DFT results

Crystal  Symmetry  Method  Remark  Energy of mixing from TaRh3 and NbRh3 in the Pm-3m structure [meV/atom]
ordered Ta0.5Nb0.5Rh3  P4/mmm, No. 123  vdW-DF-cx  doubtful: it includes the strain energy of another functional's geometry  0.665